Crystal; Symmetry; Theory; Result
FeCo6Ga; P-6m2; DFT-r2SCAN; "lightness in the CIE L*a*b* color space 84; CIELAB a* (+ red, − green) -1; CIE 1976 b* coordinate -1; C* (CIELAB color) 2"
Ba8GaSn2; C2/m; DFT-r2SCAN; "d ln M/d ln V 0.43; bulk modulus −V(∂P/∂V) 15.8 GPa"
Au6CuZn; P4/mmm; DFT-r2SCAN; "real part of the dielectric function at 633 nm -12; absorptive part ε_2 of the complex permittivity for 633 nm light 3.9"
As2BaCuTi; I-4m2; DFT-r2SCAN; "shortest Cu–As distance 2.51 Å; shortest Ti–As distance 2.51 Å; shortest Ba–As distance 3.47 Å"
CrIrO6Zn; P42nm; DFT-r2SCAN; B_0 206 GPa
Li2(UO2)3(P2O7)2; P-1; DFT-r2SCAN; "effective mass of holes in a direction inclined at 14° to [1−10] 4.9 m_0; effective mass of holes in a direction inclined at 7° to [110] 5.2 m_0; hole effective mass m_h* at 10° from [001] 40 m_0"
CaCs2O6Pu; Fm-3m; DFT-HSE06; "computed direct band gap 2.37 eV; computed E_g^SOC 1.87 eV; computed SOC-corrected minimum direct gap 1.87 eV"
CrPt6W; P4/mmm; DFT-r2SCAN; "imaginary part of the interband dielectric function at 0.5 eV 74; imaginary part of the interband dielectric function at 0.75 eV 72; imaginary part of the interband dielectric function at 1 eV 81; imaginary part of the interband dielectric function at 1.25 eV 50; imaginary part of the interband dielectric function at 1.5 eV 37; imaginary part of the interband dielectric function at 2 eV 30"
Ti3IrS8; R-3m; r2SCAN+rVV10; "Bader partial charge averaged over Ti sites 1.83 e; Bader partial charge averaged over Ir sites 0.60 e; Bader partial charge averaged over S sites -0.76 e"
K3CeCl6; R-3; DFT-HSE06; computed band-gap energy 4.83 eV
Co9Si4Tb; I4/mcm; DFT-r2SCAN; "Bader partial charge averaged over Tb sites 1.72 e; Bader partial charge averaged over Co sites -0.26 e; Bader partial charge averaged over Si sites 0.17 e"
Cs4NaO12U3; Im-3m; DFT-r2SCAN; "imaginary part of the interband dielectric function at 3 eV 2.8; imaginary part of the interband dielectric function at 5 eV 2.7"